First-principles data

Within r2SCAN+rVV10, Ca2CrSiO7·3H2O [R3, rhombohedral] is found to have a total magnetic moment per atom of 0.0 μB/atom.
La2Mg2Te5 [Pmc21] was studied in r2SCAN+rVV10, where its volume per atom equals 34 Å³ per atom.